## ordered Cd0.5Zn0.5Se0.5Te0.5(11-20) surface [R3m], thickness t = 19.7 Å
DFT-LDA results
remark: doubtful: it includes the strain energy of another functional's geometry
surface energy per unit area: 0.41 J/m²

## Si5Sn(11-20) surface [P3m1], hydrogen-terminated film, 4.0 Å thick
HSEsol results
calculated band gap: 2.73 eV

## Ga2Al3 [Immm], (010) surface, 10.3 Å film
rSCAN results
electron work function: 4.37 eV

## zinc-blende aluminum arsenide(110) surface, thickness t = 18.1 Å
r2SCAN meta-GGA results
conduction band minimum below the vacuum level: 4.29 eV
lab value: AlAs (F-43m): electron affinity = 3.5 eV (300 K)

## ordered ZrSn0.5Ge0.5O4 [Immm]
DFT-LDA results
effective mass of electrons: 0.39 mₑ

## Nb2S5 [C2], (100) surface, 7.8 Å film
r2SCAN meta-GGA results
conduction band minimum below the vacuum level: 5.36 eV

## Al2InB3SbAs5 [Cm]
r2SCAN meta-GGA results
effective mass of electrons: 0.13 mₑ

## ordered LaMg2.5Cd1.5 [C222]
PBEsol+D3(BJ) results
DOS near EF (about ±0.4 eV): 0.724 states/eV per atom

## ordered Ge0.2Si0.8C [P3m1], point defect Sb_Ge, 1-in-4 replacement
DFT (PBE) results
cell length a: 3.150 Å
cell length c: 12.88 Å
mean dopant–neighbour distance over the 4 closest atoms: 2.069 Å
relative change in mean atomic volume: 1.468 %

## HfO4Sn [P-4m2], point defect Ta_Sn, 1-in-4 replacement
r2SCAN meta-GGA results
cell length a: 3.591 Å
cell length c: 5.227 Å
mean dopant–neighbour distance over the 4 closest atoms: 2.012 Å
relative change in mean atomic volume: -0.127 %

## palladium diselenide [Pa-3], point defect Cu_Pd, x_Cu = 12.5%
DFT-LDA results
cell length a: 6.089 Å
mean dopant–neighbour distance over the 6 closest atoms: 2.516 Å
relative change in mean atomic volume: -0.694 %

## ordered AlP0.5As0.5(11-20) surface [R3m], thickness t = 17.7 Å
revTPSS results
conduction band minimum below the vacuum level: 4.54 eV

## MnTaO4 [C2/m]
DFT (PBE) results
net spin moment: 0.67 μ_B/atom

## ordered In0.5Al0.5N(11-20) surface [P3m1], thickness t = 6.7 Å
PBE+D3 results
calculated lowest direct band-gap energy E_dir: 1.117 eV
lab value: In0.5Al0.5N (alloy, wurtzite, P63mc): optical gap = 2.56 eV (film, sputtered on sapphire, degenerate n-type 10^20-10^21 cm-3, Burstein-Moss shifted)

## ordered Mg0.25Zn0.75S0.5Se0.5(11-20) surface [P3m1], thickness t = 4.0 Å
PW91 results
conduction band minimum below the vacuum level: 3.15 eV

## Al5GaP3As3 [Cm]
DFT (PBEsol) results
mean Al–neighbor distance (4 nearest neighbors): 2.412 Å
mean Ga–neighbor distance (4 nearest neighbors): 2.406 Å